Q: What does SG4 give for Mg3Ag2In in P4/mmm, #123?
A: The density of states within about 0.2 eV of the Fermi level is 0.279 states/eV per atom.

Q: What does DFT (r2SCAN) give for GaBNP in Pmc2_1, #26?
A: The longest distance from B to its first shell of neighbours is 1.674 Å.